ZnGaSnAs₃ in C222₁, (1 1 1) surface plane by DFT (r2SCAN) (remark: may be polar) → surface energy γ 0.8 J m-2
V2CrMnSi in R3m, temperature: 300 by Boltzmann equation in r²SCAN → ⟨Γ/ω⟩ (phonon BTE, r2SCAN, 300 K) 0.10 %, wave-like tunneling fraction of the lattice thermal conductivity at 300 K from the Boltzmann transport equation with r2SCAN 0.00 %
Cu₃Sn₂Si₃P₆ in I4̄3m by r²SCAN+rVV10 → bulk modulus K 86 GPa
InSn4Bi4Sb3 in P3m1 by r²SCAN+rVV10 → shear modulus of elasticity 23 GPa, Young's modulus of elasticity 58 GPa